Task: estimate the r2SCAN+U result for LaMn3Ti4O12 [Im-3].
Answer: net moment 0.80 μB/atom

Q: What does r2SCAN+U give for Na2Ce2Br7 [Imm2]?
A: The net moment is 0.27 μB/atom.

Task: estimate the r2SCAN meta-GGA result for Fe3Co4Si [I4/mmm].
Answer: net moment 1.97 μB/atom

Q: What does r2SCAN meta-GGA give for Ti4Ni3Pt2 [C2/m]?
A: The net moment is 0.00 μB/atom.

Q: What does r2SCAN+rVV10 give for CsNiUS3 [Cmcm]?
A: The net moment is 0.17 μB/atom.

Task: estimate the r2SCAN meta-GGA result for Y5Al2Sn [I4/mcm].
Answer: net moment 0.09 μB/atom

Q: What does r2SCAN meta-GGA give for HfTi3Nb [P-1]?
A: The net moment is 0.00 μB/atom.

Task: estimate the r2SCAN+U result for Ta3Mo(PO4)6 [R3].
Answer: net moment 0.09 μB/atom

Q: What does r2SCAN meta-GGA give for cubic nickel disulfide?
A: The net moment is 0.00 μB/atom.

Task: estimate the r2SCAN meta-GGA result for MgCoSn4 [P4/mmm].
Answer: net moment 0.00 μB/atom

Task: estimate the r2SCAN meta-GGA result for Fe2Co5Si [Pbam].
Answer: net moment 1.65 μB/atom

Task: estimate the r2SCAN+U+rVV10 result for NiBrF2 [R-3m].
Answer: net moment 0.50 μB/atom